Compound & Case & Theory & Remark & Result \\
\hline
gallium zinc oxide (amorphous, 1 Ga per 5 Zn) & Zn atom (neighbours O at 1.92, 1.96, 1.99 and 2.10 Å; nearest metal Zn at 2.79 Å; 4.49 Å from the defect) at an O vacancy (charge +1; the missing O was bonded to 1 Ga and 3 Zn; nearest metals Ga at 1.5 Å, Zn at 1.9 Å, Zn at 2.2 Å, Zn at 2.3 Å and Zn at 3.4 Å) & LAK on r2SCAN geometries & a learned potential made the glass; this form is never the stable one in HSE06 & Ns↑ − Ns↓ in the atom's PAW sphere 0.002 electrons; α minus β p-electron population in the atom's PAW sphere 0.003 electrons; local d spin magnetization in the PAW sphere 0.003 electrons \\
InGaZnO4 in the amorphous phase & In atom (neighbours O at 2.02, 2.07, 2.14, 2.18 and 2.28 Å; nearest metal Zn at 3.03 Å; 2.74 Å from the defect) at an O vacancy holding one H (charge 0; as H on metal; the missing O was bonded to 2 In and 1 Ga; nearest metals Ga at 2.1 Å, Ga at 2.3 Å, In at 2.5 Å, In at 2.7 Å and In at 3.4 Å) & LAK on r2SCAN geometries & a learned potential made the glass; it may ionize in a larger cell; this form is never the stable one in HSE06 & Ns↑ − Ns↓ in the atom's PAW sphere 0.007 electrons; α minus β p-electron population in the atom's PAW sphere 0.003 electrons; local d spin magnetization in the PAW sphere 0.001 electrons \\
amorphous phase of In-Ga-Zn-O with 3:2:1 cation stoichiometry & In atom (neighbours O at 2.14, 2.15, 2.15, 2.19, 2.25 and 2.27 Å; nearest metal Zn at 2.97 Å; 2.95 Å from the defect) at interstitial H (charge 0; as H on metal; nearest metals Zn at 1.7 Å, Ga at 2.5 Å, In at 2.8 Å, Ga at 2.9 Å and In at 2.9 Å) & r2SCAN meta-GGA & a learned potential made the glass; this form is never the stable one in HSE06 & Ns↑ − Ns↓ in the atom's PAW sphere -0.002 electrons; α minus β p-electron population in the atom's PAW sphere -0.002 electrons; local d spin magnetization in the PAW sphere 0.000 electrons \\
gallium zinc oxide (amorphous, 1 Ga per 1 Zn) & O atom (neighbours Ga at 1.84 Å (which has 4 O), Ga at 1.87 Å (3 O), Zn at 2.03 Å (4 O); 3.14 Å from the defect) at an O vacancy holding one H (charge 0; as H on metal; the missing O was bonded to 2 Ga and 1 Zn; nearest metals Ga at 1.9 Å, Ga at 1.9 Å, Zn at 2.0 Å, Ga at 3.6 Å and Ga at 3.6 Å) & r2SCAN meta-GGA & a learned potential made the glass; it may ionize in a larger cell; this form is never the stable one in HSE06 & Ns↑ − Ns↓ in the atom's PAW sphere 0.011 electrons; α minus β p-electron population in the atom's PAW sphere 0.061 electrons \\
amorphous phase of In-Ga-Zn-O with 1:3:6 cation stoichiometry & In atom (neighbours O at 2.05, 2.12, 2.15, 2.25 and 2.27 Å; nearest metal Zn at 3.01 Å; 2.6 Å from the defect) at an O vacancy (charge +1; the missing O was bonded to 3 In and 1 Zn; nearest metals In at 2.3 Å, Zn at 2.5 Å, In at 2.5 Å, In at 2.6 Å and In at 3.0 Å) & HSE06 on r2SCAN geometries & a learned potential made the glass; it may ionize in a larger cell; this form is never the stable one in HSE06 & Ns↑ − Ns↓ in the atom's PAW sphere 0.014 electrons; α minus β p-electron population in the atom's PAW sphere 0.004 electrons; local d spin magnetization in the PAW sphere 0.001 electrons \\
indium zinc oxide (amorphous, 1 In per 3 Zn) & In atom (neighbours O at 2.12, 2.16, 2.21, 2.23, 2.28 and 2.28 Å; nearest metal Zn at 3.05 Å; 3.59 Å from the defect) at an O vacancy (charge +1; the missing O was bonded to 2 In and 1 Zn; nearest metals Zn at 1.8 Å, In at 2.2 Å, In at 2.3 Å, Zn at 3.2 Å and Zn at 3.3 Å) & LAK on r2SCAN geometries & a learned potential made the glass; it may ionize in a larger cell; this form is never the stable one in HSE06 & Ns↑ − Ns↓ in the atom's PAW sphere 0.002 electrons; α minus β p-electron population in the atom's PAW sphere 0.000 electrons; local d spin magnetization in the PAW sphere 0.000 electrons \\
amorphous phase of In-Ga-Zn-O with 3:1:1 cation stoichiometry & In atom (neighbours O at 2.07, 2.07, 2.16, 2.19 and 2.37 Å; nearest metal In at 3.32 Å; 2.62 Å from the defect) at an O vacancy (charge +1; the missing O was bonded to 4 In; nearest metals In at 2.1 Å, In at 2.2 Å, In at 2.6 Å, In at 2.6 Å and In at 3.7 Å) & LAK on r2SCAN geometries & a learned potential made the glass; the structure isn't a minimum in HSE06; it may ionize in a larger cell; this form is never the stable one in HSE06 & Ns↑ − Ns↓ in the atom's PAW sphere 0.003 electrons; α minus β p-electron population in the atom's PAW sphere -0.001 electrons; local d spin magnetization in the PAW sphere 0.001 electrons \\
amorphous phase of In-Ga-Zn-O with 3:1:2 cation stoichiometry & In atom (neighbours O at 2.14, 2.15, 2.23, 2.27, 2.28 and 2.29 Å; nearest metal In at 3.16 Å; 4.65 Å from the defect) at interstitial H (charge 0; as H on metal; nearest metals In at 2.4 Å, Zn at 2.7 Å, Zn at 2.8 Å, Zn at 3.0 Å and In at 3.1 Å) & LAK on r2SCAN geometries & a learned potential made the glass; the structure isn't a minimum in HSE06; this form is never the stable one in HSE06 & Ns↑ − Ns↓ in the atom's PAW sphere 0.001 electrons; α minus β p-electron population in the atom's PAW sphere 0.003 electrons; local d spin magnetization in the PAW sphere 0.001 electrons \\
amorphous In-Ga-Zn oxide (In:Ga:Zn = 2:1:2) & Zn atom (neighbours O at 1.90, 1.97 and 2.02 Å; nearest metal Zn at 2.73 Å; 1.57 Å from the defect) with the most spin in its sphere at an O vacancy (charge +1; the missing O was bonded to 1 In and 3 Zn; nearest metals Zn at 1.6 Å, Zn at 1.9 Å, In at 2.5 Å, Zn at 3.2 Å and Zn at 3.5 Å) & HSE06 on r2SCAN geometries & a learned potential made the glass; this form is never the stable one in HSE06 & Ns↑ − Ns↓ in the atom's PAW sphere 0.075 electrons; α minus β p-electron population in the atom's PAW sphere 0.068 electrons; local d spin magnetization in the PAW sphere 0.000 electrons \\
amorphous In-Ga-Zn oxide (In:Ga:Zn = 1:3:2) & H atom (neighbours In at 2.25 Å (which has 4 O); nearest O at 2.32 and 2.63 Å) with the most spin in its sphere at interstitial H (charge 0; as H on metal; nearest metals In at 2.2 Å, Ga at 2.7 Å, Ga at 2.9 Å, Zn at 3.0 Å and Zn at 3.0 Å) & LAK on r2SCAN geometries & a learned potential made the glass; this form is never the stable one in HSE06 & Ns↑ − Ns↓ in the atom's PAW sphere 0.324 electrons \\
amorphous phase of In-Ga-Zn-O with 4:2:3 cation stoichiometry & O atom (neighbours Ga at 1.82 Å (which has 3 O), Zn at 1.98 Å (4 O), In at 2.11 Å (5 O); 3.37 Å from the defect) at an O vacancy (charge +1; the missing O was bonded to 1 In, 1 Ga and 1 Zn; nearest metals Ga at 1.9 Å, Zn at 2.3 Å, In at 2.6 Å, Zn at 3.0 Å and In at 3.5 Å) & LAK on r2SCAN geometries & a learned potential made the glass; it may ionize in a larger cell; this form is never the stable one in HSE06 & Ns↑ − Ns↓ in the atom's PAW sphere 0.005 electrons; α minus β p-electron population in the atom's PAW sphere 0.061 electrons \\
indium zinc oxide (amorphous, 1 In per 2 Zn) & H atom (neighbours Zn at 1.69 Å (which has 4 O), Zn at 1.80 Å (4 O); nearest O at 2.32 and 2.52 Å) at interstitial H (charge 0; as H on metal; nearest metals Zn at 1.7 Å, Zn at 1.8 Å, Zn at 2.9 Å, In at 3.1 Å and Zn at 3.2 Å) & HSE06 on r2SCAN geometries & a learned potential made the glass; this form is never the stable one in HSE06 & Ns↑ − Ns↓ in the atom's PAW sphere 0.174 electrons \\
gallium zinc oxide (amorphous, 2 Ga per 1 Zn) & Ga atom (neighbours O at 1.83, 1.86 and 1.87 Å; nearest metal Zn at 2.64 Å; 4.53 Å from the defect) with the most spin in its sphere at an O vacancy holding one H (charge 0; as H on metal; the missing O was bonded to 2 Ga and 1 Zn; nearest metals Ga at 1.9 Å, Ga at 2.0 Å, Zn at 2.1 Å, Ga at 2.6 Å and Zn at 3.1 Å) & r2SCAN meta-GGA & a learned potential made the glass; this form is never the stable one in HSE06 & Ns↑ − Ns↓ in the atom's PAW sphere 0.111 electrons; α minus β p-electron population in the atom's PAW sphere 0.111 electrons; local d spin magnetization in the PAW sphere 0.007 electrons \\
amorphous phase of In-Ga-Zn-O with 1:4:1 cation stoichiometry & Zn atom (neighbours O at 1.82, 1.97 and 1.99 Å; nearest metal Zn at 2.78 Å; 2.02 Å from the defect) at an O vacancy (charge +1; the missing O was bonded to 1 Ga and 2 Zn; nearest metals Ga at 1.8 Å, Zn at 2.0 Å, Zn at 2.3 Å, Ga at 3.2 Å and Ga at 3.5 Å) & r2SCAN meta-GGA & a learned potential made the glass; this form is never the stable one in HSE06 & Ns↑ − Ns↓ in the atom's PAW sphere 0.013 electrons; α minus β p-electron population in the atom's PAW sphere 0.017 electrons; local d spin magnetization in the PAW sphere 0.014 electrons \\
Ga2O3 in the amorphous phase & Ga atom (neighbours O at 1.90, 2.01, 2.01, 2.05 and 2.18 Å; H at 1.73 Å; nearest metal Ga at 2.96 Å; 1.73 Å from the defect) at an O vacancy holding one H (charge 0; as H on metal; the missing O was bonded to 3 Ga; nearest metals Ga at 2.2 Å, Ga at 2.4 Å, Ga at 2.6 Å, Ga at 3.1 Å and Ga at 3.3 Å) & r2SCAN meta-GGA & a learned potential made the glass; this form is never the stable one in HSE06 & Ns↑ − Ns↓ in the atom's PAW sphere 0.002 electrons; α minus β p-electron population in the atom's PAW sphere 0.002 electrons; local d spin magnetization in the PAW sphere 0.002 electrons \\
amorphous In-Ga-Zn oxide (In:Ga:Zn = 5:1:6) & Ga atom (neighbours O at 1.85, 1.86 and 1.91 Å; H at 1.58 Å; nearest metal In at 2.99 Å; 1.58 Å from the defect) at an O vacancy holding two H (charge +1; as one H on metal and a hydroxyl; the missing O was bonded to 2 In and 1 Ga; nearest metals Ga at 1.9 Å, In at 2.4 Å, In at 2.5 Å, Zn at 3.2 Å and Zn at 3.7 Å) & LAK on r2SCAN geometries & a learned potential made the glass; this form is never the stable one in HSE06 & Ns↑ − Ns↓ in the atom's PAW sphere 0.013 electrons; α minus β p-electron population in the atom's PAW sphere 0.016 electrons; local d spin magnetization in the PAW sphere 0.002 electrons \\
amorphous phase of In-Ga-Zn-O with 2:1:3 cation stoichiometry & In atom (neighbours O at 2.12, 2.13, 2.17 and 2.26 Å; nearest metal In at 3.16 Å; 2.06 Å from the defect) with the most spin in its sphere at an O vacancy (charge +1; the missing O was bonded to 2 In and 1 Zn; nearest metals In at 2.1 Å, In at 2.3 Å, Zn at 2.3 Å, In at 3.0 Å and In at 3.2 Å) & LAK on r2SCAN geometries & a learned potential made the glass; this form is never the stable one in HSE06 & Ns↑ − Ns↓ in the atom's PAW sphere 0.114 electrons; α minus β p-electron population in the atom's PAW sphere 0.081 electrons; local d spin magnetization in the PAW sphere 0.004 electrons \\
gallium zinc oxide (amorphous, 5 Ga per 1 Zn) & Ga atom (neighbours O at 1.82, 1.86, 1.90 and 1.99 Å; nearest metal Ga at 2.93 Å; 1.94 Å from the defect) at an O vacancy (charge +1; the missing O was bonded to 3 Ga; nearest metals Ga at 1.8 Å, Ga at 1.9 Å, Ga at 2.9 Å, Zn at 3.7 Å and Ga at 3.7 Å) & r2SCAN meta-GGA & a learned potential made the glass; this form is never the stable one in HSE06 & Ns↑ − Ns↓ in the atom's PAW sphere 0.011 electrons; α minus β p-electron population in the atom's PAW sphere 0.013 electrons; local d spin magnetization in the PAW sphere 0.008 electrons \\
gallium zinc oxide (amorphous, 1 Ga per 2 Zn) & O atom (neighbours Ga at 1.87 Å (which has 4 O), Ga at 1.88 Å (4 O), Ga at 1.99 Å (4 O); 2.62 Å from the defect) at an O vacancy (charge +1; the missing O was bonded to 1 Ga and 2 Zn; nearest metals Ga at 1.8 Å, Zn at 2.1 Å, Zn at 2.3 Å, Zn at 3.2 Å and Ga at 3.4 Å) & LAK on r2SCAN geometries & a learned potential made the glass; it may ionize in a larger cell; this form is never the stable one in HSE06 & Ns↑ − Ns↓ in the atom's PAW sphere 0.012 electrons; α minus β p-electron population in the atom's PAW sphere 0.050 electrons \\
amorphous phase of In-Ga-Zn-O with 1:2:1 cation stoichiometry & Zn atom (neighbours O at 1.95, 1.95, 1.96 and 1.97 Å; H at 1.94 Å; nearest metal Ga at 3.07 Å; 1.94 Å from the defect) at interstitial H (charge 0; as H on metal; nearest metals Zn at 1.9 Å, Ga at 2.7 Å, Ga at 3.0 Å, Ga at 3.2 Å and Zn at 3.4 Å) & r2SCAN meta-GGA & a learned potential made the glass; the structure isn't a minimum in HSE06; this form is never the stable one in HSE06 & Ns↑ − Ns↓ in the atom's PAW sphere -0.009 electrons; α minus β p-electron population in the atom's PAW sphere -0.004 electrons; local d spin magnetization in the PAW sphere 0.045 electrons \\
indium zinc oxide (amorphous, 1 In per 5 Zn) & O atom (neighbours Zn at 1.89 Å (which has 4 O), Zn at 1.93 Å (4 O), In at 2.09 Å (5 O); 3.3 Å from the defect) at an O vacancy (charge +1; the missing O was bonded to 3 In; nearest metals In at 2.0 Å, In at 2.0 Å, In at 2.2 Å, Zn at 3.2 Å and Zn at 3.2 Å) & r2SCAN meta-GGA & a learned potential made the glass; it may ionize in a larger cell; this form is never the stable one in HSE06 & Ns↑ − Ns↓ in the atom's PAW sphere 0.004 electrons; α minus β p-electron population in the atom's PAW sphere 0.055 electrons \\
amorphous phase of In-Ga-Zn-O with 2:1:1 cation stoichiometry & O atom (neighbours Ga at 1.86 Å (which has 5 O), Ga at 1.93 Å (5 O), In at 2.16 Å (4 O); 3.34 Å from the defect) at an O vacancy (charge +1; the missing O was bonded to 2 In and 1 Ga; nearest metals In at 1.9 Å, Ga at 2.2 Å, In at 2.2 Å, Zn at 3.8 Å and In at 3.9 Å) & LAK on r2SCAN geometries & a learned potential made the glass; this form is never the stable one in HSE06 & Ns↑ − Ns↓ in the atom's PAW sphere 0.003 electrons; α minus β p-electron population in the atom's PAW sphere 0.048 electrons \\
indium zinc oxide (amorphous, 2 In per 1 Zn) & In atom (neighbours O at 2.12, 2.14, 2.16 and 2.20 Å; nearest metal Zn at 2.88 Å; 2.07 Å from the defect) with the most spin in its sphere at an O vacancy (charge +1; the missing O was bonded to 1 In and 2 Zn; nearest metals Zn at 1.8 Å, In at 2.1 Å, Zn at 2.5 Å, In at 3.5 Å and In at 3.5 Å) & HSE06 on r2SCAN geometries & a learned potential made the glass; this form is never the stable one in HSE06 & Ns↑ − Ns↓ in the atom's PAW sphere 0.093 electrons; α minus β p-electron population in the atom's PAW sphere 0.087 electrons; local d spin magnetization in the PAW sphere 0.011 electrons \\
amorphous In-Ga-Zn oxide (In:Ga:Zn = 2:3:1) & In atom (neighbours O at 2.09, 2.13, 2.14, 2.15 and 2.30 Å; nearest metal Ga at 3.18 Å; 4.09 Å from the defect) at an O vacancy (charge +1; the missing O was bonded to 1 In and 2 Ga; nearest metals Ga at 1.7 Å, In at 2.1 Å, Ga at 2.6 Å, Ga at 2.6 Å and Ga at 3.4 Å) & HSE06 on r2SCAN geometries & a learned potential made the glass; this form is never the stable one in HSE06 & Ns↑ − Ns↓ in the atom's PAW sphere 0.001 electrons; α minus β p-electron population in the atom's PAW sphere 0.000 electrons; local d spin magnetization in the PAW sphere 0.000 electrons \\
amorphous In-Ga-Zn oxide (In:Ga:Zn = 4:1:1) & Ga atom (neighbours O at 1.82, 1.83 and 1.88 Å; nearest metal Ga at 2.98 Å; 2.65 Å from the defect) with the most spin in its sphere at an O vacancy holding one H (charge 0; as H on metal; the missing O was bonded to 3 In and 1 Ga; nearest metals In at 2.1 Å, In at 2.4 Å, Ga at 2.6 Å, In at 3.0 Å and In at 3.0 Å) & LAK on r2SCAN geometries & a learned potential made the glass; this form is never the stable one in HSE06 & Ns↑ − Ns↓ in the atom's PAW sphere 0.098 electrons; α minus β p-electron population in the atom's PAW sphere 0.116 electrons; local d spin magnetization in the PAW sphere 0.005 electrons \\